First-principles data

ZnGaON (Pca21), O on N's site; HSE06; (+/0) defect level above the top of the valence band 2.65 eV; (+/0) defect level below the bottom of the conduction band 0.03 eV
orthorhombic Ag3NbS2Se2(010) (Cmm2), top layer half a plane of Ag, then S; r2SCAN+rVV10; change in distance of the outermost Ag atoms from the slab midplane on relaxation -0.65 Å